Calculated properties

Task: estimate the DFT (r2SCAN) result for CuSiSr in P-6m2, No. 187.
Answer: middle principal plasma frequency normalised by the highest 1

Q: What does r2SCAN+rVV10 give for Lu2O2Sb in I4/mmm, No. 139?
A: The middle principal plasma frequency normalised by the highest is 1.